Simulation summary

- Ta3Si4C5Ge2 (Cm): DFT (PBE) (remark: doubtful: it includes the strain energy of another functional's geometry) ΔHf 0.10 eV per atom
- Sn2Ge5S7 (C2/m): DFT (LDA) ΔHf -0.40 eV per atom